Simulation summary

[PBEsol+DMFT] Sc2MnGeO6 (R3): largest lasting moment of a d shell in the paramagnet = 4.813 μB, largest instantaneous moment of a d shell = 4.832 μB
[PBEsol+DMFT] Ti-Mo compound TiMo5 (#164): largest lasting moment of a d shell in the paramagnet = 0.088 μB, largest instantaneous moment of a d shell = 1.760 μB, mass enhancement of the quasiparticles = 1.102